First-principles data

When Rb3OCl [Pnma] is calculated with r2SCAN+rVV10, the average Bader volume of Rb is 28.2 Å³, the average Bader volume of O is 21.4 Å³ and the average Bader volume of Cl is 36.3 Å³.
We ran r2SCAN+rVV10 on LuScS2Cl2 [Pmm2] and found that its average Bader volume of Lu is 13.3 Å³, its average Bader volume of Sc is 10.1 Å³, its average Bader volume of S is 28.9 Å³ and its average Bader volume of Cl is 31.4 Å³.
We ran r²SCAN on SrPdPtGa2 [P4/nmm] and found that its average Bader volume of Sr is 18.0 Å³, its average Bader volume of Pd is 22.0 Å³, its average Bader volume of Pt is 27.7 Å³ and its average Bader volume of Ga is 15.7 Å³.
When ScMgNi10 [Pmmm] is calculated with r²SCAN, the average Bader volume of Sc is 10.7 Å³, the average Bader volume of Mg is 5.9 Å³ and the average Bader volume of Ni is 13.3 Å³.
We ran r2SCAN+U on Fe2GaO4 [C2/c] and found that its average Bader volume of Fe is 8.1 Å³, its average Bader volume of Ga is 8.9 Å³ and its average Bader volume of O is 12.3 Å³.
When Ca2H2(CN2) [P-3m1] is calculated with r²SCAN, the average Bader volume of Ca is 13.1 Å³, the average Bader volume of C is 7.7 Å³, the average Bader volume of N is 19.3 Å³ and the average Bader volume of H is 12.5 Å³.
We ran r²SCAN on Er5Si3C [P63/mcm] and found that its average Bader volume of Er is 16.4 Å³, its average Bader volume of Si is 30.9 Å³ and its average Bader volume of C is 16.5 Å³.
When α-Sr2V2O7 [P-1] is calculated with r²SCAN, the average Bader volume of Sr is 16.9 Å³, the average Bader volume of V is 7.5 Å³ and the average Bader volume of O is 15.9 Å³.
We ran r2SCAN+rVV10 on C3H5N5O2 [C2/c] and found that its average Bader volume of C is 6.0 Å³, its average Bader volume of H is 3.6 Å³, its average Bader volume of O is 17.5 Å³ and its average Bader volume of N is 13.2 Å³.
We ran r²SCAN on CrRu2Zn [P4/mmm] and found that its average Bader volume of Cr is 9.3 Å³, its average Bader volume of Ru is 16.1 Å³ and its average Bader volume of Zn is 10.8 Å³.
When ZnSn2Br6 [C2/c] is calculated with r2SCAN+rVV10, the average Bader volume of Zn is 14.1 Å³, the average Bader volume of Sn is 24.8 Å³ and the average Bader volume of Br is 38.4 Å³.
We ran r²SCAN on CeAg2UO2Se2 [P4mm] and found that its average Bader volume of Ag is 18.8 Å³, its average Bader volume of Ce is 18.9 Å³, its average Bader volume of U is 19.9 Å³, its average Bader volume of O is 12.4 Å³ and its average Bader volume of Se is 26.6 Å³.
When RbK3(TeO3)2 [P321] is calculated with r²SCAN, the average Bader volume of Rb is 26.0 Å³, the average Bader volume of K is 20.7 Å³, the average Bader volume of Te is 25.1 Å³ and the average Bader volume of O is 19.4 Å³.
When Ni3Sn [P63/mmc] is calculated with r²SCAN, the average Bader volume of Ni is 11.7 Å³ and the average Bader volume of Sn is 15.2 Å³.
When C18H18Br2N2O2 [P-1] is calculated with r2SCAN+rVV10, the average Bader volume of C is 9.3 Å³, the average Bader volume of H is 5.9 Å³, the average Bader volume of O is 18.1 Å³, the average Bader volume of N is 13.5 Å³ and the average Bader volume of Br is 37.8 Å³.
When Fe2CuAl2 [R-3m] is calculated with r²SCAN, the average Bader volume of Fe is 14.9 Å³, the average Bader volume of Cu is 16.5 Å³ and the average Bader volume of Al is 8.2 Å³.
We ran r2SCAN+rVV10 on Rb2BaCdBi2 [Pmc21] and found that its average Bader volume of Rb is 31.4 Å³, its average Bader volume of Ba is 30.7 Å³, its average Bader volume of Cd is 29.7 Å³ and its average Bader volume of Bi is 54.8 Å³.
When YSi4B18C [C2/m] is calculated with r²SCAN, the average Bader volume of Y is 13.4 Å³, the average Bader volume of Si is 13.0 Å³, the average Bader volume of B is 8.7 Å³ and the average Bader volume of C is 12.5 Å³.
When CuMn5(PO4)4 [P21] is calculated with r2SCAN+U, the average Bader volume of Cu is 11.7 Å³, the average Bader volume of Mn is 11.2 Å³, the average Bader volume of P is 2.8 Å³ and the average Bader volume of O is 14.6 Å³.
We ran r2SCAN+rVV10 on C15H9NO4 [P-1] and found that its average Bader volume of C is 10.0 Å³, its average Bader volume of H is 6.1 Å³, its average Bader volume of O is 16.1 Å³ and its average Bader volume of N is 7.6 Å³.
When SrSbO2I [Cmcm] is calculated with r²SCAN, the average Bader volume of Sr is 18.3 Å³, the average Bader volume of Sb is 19.8 Å³, the average Bader volume of O is 14.8 Å³ and the average Bader volume of I is 44.0 Å³.
When Y2ZnGa [Fm-3m] is calculated with r²SCAN, the average Bader volume of Y is 17.4 Å³, the average Bader volume of Zn is 25.7 Å³ and the average Bader volume of Ga is 29.9 Å³.
We ran r2SCAN+U on K2Fe(HPO4)(H2PO4)F2 [P21] and found that its average Bader volume of K is 19.2 Å³, its average Bader volume of Fe is 7.4 Å³, its average Bader volume of H is 1.3 Å³, its average Bader volume of P is 2.8 Å³, its average Bader volume of O is 16.4 Å³ and its average Bader volume of F is 14.7 Å³.
When ZnMn3O10 [P1] is calculated with r2SCAN+U+rVV10, the average Bader volume of Zn is 10.7 Å³, the average Bader volume of Mn is 6.7 Å³ and the average Bader volume of O is 13.6 Å³.
We ran r2SCAN+rVV10 on K2Li2TiSe4 [I-42m] and found that its average Bader volume of K is 23.9 Å³, its average Bader volume of Li is 4.1 Å³, its average Bader volume of Ti is 10.9 Å³ and its average Bader volume of Se is 50.0 Å³.
We ran r²SCAN on YAuGa [Pnma] and found that its average Bader volume of Y is 15.6 Å³, its average Bader volume of Au is 27.9 Å³ and its average Bader volume of Ga is 18.2 Å³.
We ran r²SCAN on VPd2Au2 [I4/mmm] and found that its average Bader volume of V is 10.5 Å³, its average Bader volume of Pd is 16.7 Å³ and its average Bader volume of Au is 17.5 Å³.
We ran r2SCAN+rVV10 on Ba2InTeS5 [Cmc21] and found that its average Bader volume of Ba is 26.4 Å³, its average Bader volume of In is 18.3 Å³, its average Bader volume of Te is 23.8 Å³ and its average Bader volume of S is 29.9 Å³.
When AgZrTeO6 [C2/c] is calculated with r²SCAN, the average Bader volume of Ag is 17.0 Å³, the average Bader volume of Zr is 10.6 Å³, the average Bader volume of Te is 8.5 Å³ and the average Bader volume of O is 14.1 Å³.
We ran r2SCAN+rVV10 on Tl3Cr2NpSe6 [C2/m] and found that its average Bader volume of Tl is 28.9 Å³, its average Bader volume of Cr is 11.4 Å³, its average Bader volume of Np is 20.9 Å³ and its average Bader volume of Se is 28.6 Å³.
We ran r²SCAN on BaMgSn3 [I-4m2] and found that its average Bader volume of Ba is 31.0 Å³, its average Bader volume of Mg is 9.0 Å³ and its average Bader volume of Sn is 39.1 Å³.
When Ba3Mg4Ag4 [Immm] is calculated with r²SCAN, the average Bader volume of Ba is 29.9 Å³, the average Bader volume of Mg is 12.7 Å³ and the average Bader volume of Ag is 43.8 Å³.